The band of the bend of SiH bonded to two Ge and Si (2 modes per cell) at the reacting site after the step SiH2Cl2(g) → SiHCl2* + H* (at the two atoms of one dimer (bare Si and bare Si)) on clean Si0.5Ge0.5(001)-2×1 (2.5 nm² cell) was studied in rev-vdW-DF2 (remark: not checked against measurements; the product may have lower forms), where its infrared intensity per cell for polarization perpendicular to the surface equals 0.6 km/mol.

Within HSE06 on r2SCAN geometries, an O atom (bonded to 1 In and 3 Zn; 3.66 Å from the defect) at interstitial H (charge -1; as a hydroxyl; nearest metals Zn at 2.2 Å, Zn at 2.4 Å, In at 2.6 Å, In at 2.6 Å and In at 2.7 Å) in amorphous In-Zn oxide (In:Zn = 1:1) (remark: such values missed their lab check; a learned potential made the glass; metals trap two of the electrons, and in HSE06 such forms are almost never as stable as charge +1; includes a lasting rearrangement of the glass) is found to have a C_Q (e²qQ/h) of ¹⁷O of -2.39 MHz.

thermal ALD of Rh on Rh(111) from Rh(Me-amd)(CO)2, then N2O (doses: 10 Pa for 2 s then 100 Pa for 10 s, with 5 s purges, Me-amd: N,N'-dimethylacetamidinate) was studied in a mean-field microkinetic model on RPBE//rev-vdW-DF2 (worse than guessing on published processes) (remark: this model missed its lab check; the model has no sink for the precursor's carbon, so any that stays limits growth; near this end, may be a numerical spike; near this end, growth that counts as self-limited may still rise with the dose), where its ALD window start temperature (temperature scan 50 to 400 °C) equals 150 °C.

The N-N pair (Nᵢ–Nᵢ) in 4H-carborundum [#186] (4H polytype, charge -1, spin 1/2, about C1 symmetry, nucleus: N with 1 C at 1.40 Å and 2 Si at 1.68 to 1.76 Å, part of the defect, 2.17 Å from the atom with the most spin) was studied in HSE06 (remark: this charge is never the stable one), where its net p-electron spin within the atom's projector augmented-wave sphere equals 0.046 electrons.

Within HSE06 on r2SCAN geometries, a Ga atom (bonded to 4 O at 1.82 to 1.88 Å) (the 2nd highest in coupling of 3 such) in amorphous In-Ga oxide (In:Ga = 1:5) (defect-free, quenched sample 1) (remark: such values missed their lab check; a learned potential made the glass) is found to have a ⁷¹Ga quadrupolar coupling constant C_Q of -14.2 MHz.

gaseous AuH (name: gold monohydride) was studied in ωB97M-V//ωB97X-D3(BJ), where its ground-state multiplicity equals 1.

An O atom (bonded to 1 Ga and 2 Zn at 1.83 to 1.97 Å) in low-density a-InGaZnO₄ (ρ = 4.75 g/cm³) (defect-free, quenched sample 3) was studied in LAK on r2SCAN geometries (remark: such values missed their lab check; a learned potential made the glass), where its C_Q (e²qQ/h) of ¹⁷O equals 4.93 MHz.

Within r2SCAN+rVV10, Ruddlesden-Popper Sr2TiO4 with 1 La for Sr and 1 Na for Sr in 4 formula units (lowest arrangement found, stress-free, space group Cm, the ideal Ruddlesden-Popper cell's axes a ≤ b) (remark: this method missed its lab check; the cell is polar, so this may be a frozen ferroelectric's response) is found to have a soft-mode frequency along the a axis of 41 cm⁻¹, a soft phonon frequency for polarization along b of 48 cm⁻¹, a soft phonon frequency for polarization along c of 221 cm⁻¹, a ratio of the soft-mode dielectric strength to the ionic permittivity along a of 0.38, a relative contribution of the soft mode to the lattice dielectric constant along b of 0.29 and a relative contribution of the soft mode to the lattice dielectric constant along c of 0.12.

Within r2SCAN+SOC, orthorhombic intermetallic CaNiIn₂ [#63] (r2SCAN structure, axes a < c < b) is found to have an areal ballistic conductance for transport normal to the (111) plane of 0.517 ×10¹⁵ S/m².

a single Co adatom on α-cristobalite SiO2(101) with 4.9 Si-CH3 per nm² (unreacted with the surface) was studied in rev-vdW-DF2 (remark: the same calculation in r2SCAN+rVV10 missed its lab check; rests on an intact structure that is metastable against reacting with the surface), where its E_b = E_slab + E_atom − E_slab+atom equals 0.34 eV.

The reaction Si-O + NH3 → Si-NH2 + H-O of one molecule with one Si-O bond in Si₄O₅N₂ (amorphous) (at one 1.65 Å bond picked for a low transition state, with the attacked Si bonded to 2 O and 2 N, and the leaving O to 2 Si at an angle of 91° to the bond) was studied in PBE0-D3(BJ) on r2SCAN+rVV10 geometries (remark: a learned potential made the glass), where its calculated E_g (Γ point, unreacted cell without the molecule) equals 6.07 eV, its calculated reactant-state energy gap of the cell at the Gamma point (molecule alongside) equals 5.96 eV, its calculated E_LUMO − E_HOMO at Γ for the TS cell equals 6.05 eV and its calculated Γ-point band gap of the product supercell equals 6.16 eV.

rutile TiO2 with 2 Sc for Ti and 1 O vacancy in 12 formula units (lowest arrangement found, stress-free, space group Pm) was studied in r2SCAN+rVV10 (remark: not checked against measurements; the rutile cell can't hold a distortion that may lower it), where its effective CN of Ti atoms equals 5.4, its maximum Ti displacement from the ideal position equals 0.37 Å and its maximum O displacement from the ideal position equals 0.19 Å.

Within DD-PBE0 on HSE06 geometries, a Hf interstitial (Hfᵢ) in monoclinic hafnium(IV) oxide [#14] (charge -1, spin 1/2, about C1 symmetry, nucleus: O with 4 Hf at 2.14 to 2.28 Å, 3.55 Å from the atom with the most spin) is found to have an isotropic ¹⁷O hyperfine constant A_iso of -4.87 MHz, an electron–nuclear dipolar coupling constant T for ¹⁷O (A∥ = A_iso + 2T) of -3.65 MHz, a ¹⁷O quadrupolar coupling constant C_Q of 0.41 MHz and a Voronoi spin population of the atom of 0.044 electrons.

a free-standing Hf₀.₅Zr₀.₅O₂ slab (parent phase: polar orthorhombic Pca21, orientation: (111), cation layers: 5) (polar axis c, Hf and Zr in alternate planes, with 1 × (O added as a peroxide) on each face per 45 Å² cell) was studied in r2SCAN+rVV10 (remark: not checked against measurements; the k-mesh can miss a band edge), where its electron affinity (EA) based on the bulk conduction band edge, on the face with positive polarisation charge equals 1.96 eV and its electron affinity of the P− face measured from the bulk E_C equals 3.85 eV.

the gas-phase reaction [Ga(SiH3)3]2 → 2 Ga(SiH3)3 was studied in a collision-limit estimate on PBE0-D3(BJ) (remark: not checked against measurements), where its upper limit of log10 k∞ (k∞ in s⁻¹) at 200 °C equals 9.4, its upper limit of log10 k∞ (k∞ in s⁻¹) at 300 °C equals 11.4 and its upper limit of log10 k∞ (k∞ in s⁻¹) at 400 °C equals 12.9.

Hf(OiPr)4 adsorbed on Si(100)-(2×1), with one OH and one H on each dimer, and every OH on the same side of the row (coverage 0.42 per nm², intact) was studied in r2SCAN+rVV10, where its adsorbate charge state from Bader charge analysis (net charge, electron gain negative) equals 0.02 e and its adsorption-induced vacuum level shift equals -0.20 eV.

the gas-phase ion-pair formation e⁻ + ZnF → Zn⁺ + F⁻ + e⁻ was studied in r2SCAN-D4//ωB97X-D3(BJ) (remark: not checked against measurements), where its thermochemical threshold E_th(0 K) equals 9.26 eV.

Randomly distributed Mo vacancies in cubic intermetallic Mo₃Al [#223] (6.2 per 100 lattice sites, or 8% of the Mo sites) was studied in LDA on PBEsol geometries, where its Fermi-level DOS per atom equals 0.55 states/(eV atom).

Within LDA, α-In₂Se₃-like monolayer In₂S₃ (in a form with sixfold metals and the middle anion moved along a lattice vector, on its own relaxed lattice) (remark: not checked against measurements) is found to have a total-energy difference E − E(polar) of -74.66 meV per 5-atom cell.

aqueous-phase silicon–nitrogen bond hydrolysis assisted by H₂SO₄ in silicon nitride modeled as the Si(NH₂)₂(OH)-NHSiH₃ cluster (3 further explicit waters, etchant at 1 mol/L, its parts already together, associative path) was studied in PBE0-D3(BJ)/SMD//B3LYP-D4 (remark: this method missed its lab check; in ωB97M-V/SMD it lies below a neighboring minimum, so is no barrier from that side), where its relative Gibbs energy of TS2 (hydrogen transfer, 25 °C, separated reactants as zero) equals -65.3 kJ mol⁻¹ and its TS4 Gibbs energy ΔG referenced to the separate reactants at 25 °C (transfer of hydrogen) equals -62.8 kJ mol⁻¹.

Within RPBE ΔSCF on r2SCAN+rVV10 geometries, a C atom (in C14H17Ru; bonded to H and 2 C, and to 2 Ru of the surface) of reacted Ru(EtCp)2 (split into C14H17Ru (on Al and Ru) and H (on Ru)) on pristine RuAl(110) (coverage 1.00 per nm²) (remark: not checked against measurements; other products may be lower) is found to have a carbon 1s core-electron binding energy plus the adsorbate-free surface's work function, relative to C bonded to H, 2 C and Ru in gas-phase bis(ethylcyclopentadienyl)ruthenium(II) (1.43, 1.43 and 2.18 Å from its heavy neighbours) of -0.55 eV.

COOH adsorbed on tetragonal MoSi₂(110) with mixed Mo/Si termination was studied in RPBE//rev-vdW-DF2 (remark: the same calculation in rev-vdW-DF2 missed its lab check), where its energy of formation from H₂O(g), CH₄(g) and H₂(g) equals 1.93 eV.

Within scalar-relativistic LDA, an isolated neutral He–Ga atom pair (lowest electronic state found, classical scattering by the repulsive part of the potential, by centre-of-mass energy) (remark: not checked against measurements) is found to have a σ_MT(E = 100 eV) of 1.29 Å², a σ_MT(E = 300 eV) of 0.608 Å², a σ_MT(E = 1000 eV) of 0.234 Å² and a σ_MT(E = 3000 eV) of 0.0851 Å².

Within r2SCAN+rVV10, the reaction C4H12NOSi* + H* → C4H13NOSi at a full inhibitor layer of bis(dimethylamino)dimethylsilane (bound by SiMe2(NMe2)2 + H* → SiC4H12N* + C2H7N; 2.0 per nm²) on β-Si₃N₄(0001) slab carrying 6.0 OH and 6.0 NH surface groups per nm² (1.50 nm² cell) (remark: this method missed its lab check on layers' densities and losses; the product isn't quite the equation's; the slab has a lower form) is found to have an energy change of reaction, with the gaseous product released from the surface of 4.50 eV.